Computed values

amorphous InGaZnO4 (cooled at 270 K/ps), O atom (bonded to 1 Ga and 3 Zn; 3.04 Å from the defect) at two interstitial H from a split H2 (charge 0; as one H on metal and a hydroxyl; the metals nearest to either H are Zn at 1.7 Å, In at 2.1 Å, Zn at 2.5 Å, Zn at 2.5 Å and In at 2.7 Å) by DFT (r2SCAN) (remark: not checked against measurements; a learned potential made the glass; with the core hole its sign may differ) => initial-state O 1s binding-energy shift (relative to its element's mean in the defect-free film) 0.23 eV, initial-state O 1s binding-energy shift (relative to the same atom without the defect) 0.00 eV
hafnon (HfSiO$_{4}$), Pd$_{\mathrm{i}}$ center by DD-RSH-CAM (remark: a lower state may be missing; less sure for a partly filled d or f shell; this method missed its lab check) => transition level above valence band (+4/+3) 1.27 eV, transition level below conduction band (+4/+3) 7.62 eV, transition level above valence band (+3/+2) 1.99 eV, transition level below conduction band (+3/+2) 6.91 eV, transition level above valence band (+2/+1) 3.29 eV, transition level below conduction band (+2/+1) 5.60 eV
near-interface Ga vacancy in a pseudomorphic Al$_{0.5}$Ga$_{0.5}$N/GaN(0001) heterostructure, 6.2 Å deep into the GaN at interface 1 (Ga-face (0001) GaN vs Al$_{0.5}$Ga$_{0.5}$N), site with 4 N neighbours, Fermi energy at the GaN VBM, α-Ga as the Ga reservoir by DFT (r2SCAN) (remark: one site in one model; the defect moves or rebonds away from this site; not checked against measurements) => formation energy (charge +4) 7.48 eV, formation energy (charge +3) 7.07 eV, formation energy (charge +2) 7.42 eV
amorphous form of Ga$_{2}$O$_{3}$, O atom (bonded to 3 Ga at 1.86 to 1.90 Å) (the 3rd highest in coupling of 4 such), quenched structure 7, no defects by r²SCAN with semicore states (remark: such values missed their lab check; a learned potential made the glass) => quadrupole coupling C_Q of ¹⁷O 5.96 MHz
rutile (TiO$_{2}$), Ni$_{\mathrm{Ti}}$ center, total magnetization (μB): 1 for q = -1, 2 for q = -2 by DD-r²SCAN (remark: depends on the cell's size) => transition level above valence band (-1/-2) 0.84 eV, transition level below conduction band (-1/-2) 2.63 eV
amorphous Al$_{2}$O$_{3}$ surface at a coverage of 7.2 OH per nm², C atom (bonded to H and 2 N; one of 2 alike) of intact adsorbed 1,2,4-triazole, surface concentration Γ = 0.90 nm⁻² by PBEsol ΔSCF on r²SCAN+rVV10 geometries (remark: not checked against measurements; one small patch, and a learned potential made the glass; the surface is metastable, as it has a lower form; less sure, as electrons probably drifted into a level that the hole pulls down) => core-level C 1s binding-energy shift (relative to C bonded to H and 2 N in gaseous triazole, a mean over 2 such atoms) -0.45 eV
unmodified tantalum (110), ordered monolayer of the alkyne C14H26 (R-C≡CH → RCC* + ½ H2, R = dodecyl), areal density 5.21 nm⁻², 2-molecule supercell by rev-vdW-DF2 (remark: not checked against measurements) => reaction energy per molecule (from the uncoated surface and the gas, negative if favourable) -4.75 eV, reaction energy per area (from the uncoated surface and the gas, negative if favourable) -24.8 eV/nm², work function of the uncoated surface 5.02 eV
SiO$_{2}$-on-silicon system with (001) substrate orientation, O atom (bonded to 2 Si at 1.59 to 1.63 Å with an angle of 143°; 3.9 Å from the defect's centre; 0.2 Å into the Si from the interface) at C on Si's site with added H (charge -1; 3.8 Å into the Si from the interface) in a stack by HSE06 ΔSCF (remark: atoms' shifts narrowly missed their lab check; one small model of the interface; includes this model's interface dipole) => core-level O 1s binding-energy shift (relative to the mean line inside the amorphous SiO2 without the defect) -1.65 eV
polar tetragonal (P4mm) BaTiO$_{3}$(001) slab between the (001) faces of two short-circuited platinum electrodes, TiO$_{2}$-terminated, 17 cation planes thick, fcc Pt electrodes lattice-matched to the film, sharp monodomain model, top interface's terminal cations fully replaced by Sn, P pointing up, toward the top interface by RPBE on r²SCAN+rVV10 geometries (remark: the same calculation in HSE06 missed its lab check) => electron barrier (interface that the polarization points away from) 0.40 eV, electron barrier (interface that the polarization points toward) 1.40 eV, hole barrier (interface that the polarization points away from) 1.53 eV, hole barrier (interface that the polarization points toward) 0.53 eV
SiIOC(CH3)(CHC(CH3)(O)) adsorbed on Ni/Si-terminated NiSi(010) (axes b < a < c) by rev-vdW-DF2 => net Bader charge on the adsorbate -1.84 e, work function change on adsorption (one adsorbate per 1.16 nm²) -0.40 eV, highest harmonic wavenumber of the adsorbate 3034 cm-1
ferroelectric orthorhombic HfO$_{2}$, C$_{\mathrm{O}}$-Y$_{\mathrm{Hf}}$, most stable configuration of each charge state by hybrid DFT (HSE06) (remark: the supercell may bias an open shell's anisotropy; not checked against measurements) => change in formation energy at a hydrostatic volume change of -1.5% (charge 0) 205 meV, change in formation energy at a hydrostatic volume change of +1.5% (charge 0) -203 meV, change in formation energy at +2% biaxial strain in the (001) plane (charge 0) -728 meV, change in formation energy at +1% strain under uniaxial stress along [100] (charge 0) -132 meV
freestanding (001)-oriented monoclinic Hf$_{0.5}$Zr$_{0.5}$O$_{2}$ (P21/c) thin film with a thickness of 6 cation layers, Hf and Zr in alternate planes, 2×1 cell, bare, doped with 1 Y for Hf and 1 interstitial H per 53 Å² cell, dopants in the second cation layer at the face with the lower vacuum level before doping by PBEsol on r²SCAN+rVV10 geometries (remark: not checked against measurements; includes a move of the H to the surface) => solution energy (taking up bixbyite Y2O3 and H2O and giving off monoclinic HfO2) -0.857 eV per Y, change on doping in the vacuum-level step (face with the higher vacuum level before doping minus face with the lower vacuum level before doping) 1.32 eV
HF$_{2}$⁻ attack on a SnF$_{3}$-OSn(OH)$_{3}$ cluster representing SnO$_{2}$ with Sn–O bond rupture in aqueous medium, 3 additional explicit water molecules, 1 M etchant, alternative to the lowest pathway found, incoming group binds to the metal first by LC-ωPBE-D3(BJ)/SMD//B3LYP-D4 (remark: this method missed its lab check; the metal has fewer neighbors than in many solids, so may react far more easily than its film; the metal may hold too few waters; ωB97M-V's barriers on metals are below measured ones; forms with a further bridge, which can be much lower, were left out) => Gibbs energy barrier at 25 °C (largest rise from the reactants or any minimum reached first) 86.3 kJ/mol
O-deficient site (V_O) with added Se close to the a-SiO$_{2}$/a-InGaZnO$_{4}$ interface, d$_{int}$ = 1.3 Å (in a-InGaZnO$_{4}$, from interface #1) by hybrid DFT (HSE06) (remark: one site in one model) => net spin moment (charge state +4) 0.00 μB, length of the Se atom's shortest bond, to O (charge state +4) 1.783 Å, intrinsic atomic orbital (IAO) charge of the Se atom (charge state +4) 0.88 e
4H-SiC, F$_{\mathrm{C}}$-Ti$_{\mathrm{Si}}$, 4H polytype, charge 0, spin 1/2, on the hexagonal site of Si and the quasi-cubic site of C, about Cs symmetry, nucleus: Ti with 3 C at 1.99 to 2.08 Å and 1 F at 2.02 Å, part of the defect and with the most spin by PBEsol on HSE06 geometries (remark: transition-metal guests' couplings missed their lab check; the orbital term is left out, and may be large) => axial ⁴⁷Ti hyperfine coupling b (A∥ = a + 2b) 8.17 MHz
double-layer MoSi$_{2}$N$_{4}$ with no interlayer rotation and AbBcBbA BcCaCcB stacking order, -2% in-plane biaxial strain, sites labeled bottom to top, uppercase for anions and lowercase for cations by rev-vdW-DF2 with spin-orbit coupling (remark: not checked against measurements) => valence band maximum relative to the vacuum above (at Γ) -5.718 eV, share of the valence band maximum on layer 1 from the bottom 86 %, share of the valence band maximum on layer 2 from the bottom 14 %, conduction band minimum relative to the vacuum above (at K) -3.601 eV, share of the conduction band minimum on layer 1 from the bottom 0.00 %, share of the conduction band minimum on layer 2 from the bottom 100 %